GeHf4O16Zr3 in #119
functional: HSE06
E_f: -3.34 eV/atom

SrV3NSe4 in Pmmn
functional: HSE06
E_f: -1.39 eV/atom

La3O11Re3 in #201
functional: PBEsol
E_f: -2.49 eV/atom

Al8Fe3 in #15
functional: r2SCAN
E_f: -0.22 eV/atom

Cu3InO3 in C2/c
functional: r2SCAN
E_f: -0.93 eV/atom

Ge3Sr2 in #2
functional: r2SCAN
E_f: -0.61 eV/atom

Ge3Rh5Sr in #176, no spin
functional: r2SCAN
E_f: -0.66 eV/atom

Ba2KNaS3 in #160
functional: r²SCAN+rVV10
E_f: -1.90 eV/atom

GeLi2Zn in #139, no spin
functional: r2SCAN
E_f: -0.24 eV/atom

C3N in #12
functional: r²SCAN+rVV10
E_f: 0.21 eV/atom

Sb3SrZn in #12
functional: r²SCAN+rVV10
E_f: -0.55 eV/atom

B4Sc3Si in #187
functional: r2SCAN
E_f: -0.78 eV/atom